{"formula": "Ba8 Mg1", "sg": "I4/mmm", "case": "neutral vacant barium site (Vac_Ba) (next to 13 Ba and 1 Mg), supercell of 27 atoms", "xc": "r²SCAN", "mean outward displacement of first-shell atoms from the defect site [Å]": -0.025, "largest atomic shift in the host crystal [Å]": 0.242}
{"formula": "Ag8 Sn1", "sg": "I4/mmm", "xc": "MS-B86bl", "remark": "doubtful", "density of states within about 0.4 eV of the Fermi energy [states/eV per atom]": 0.260}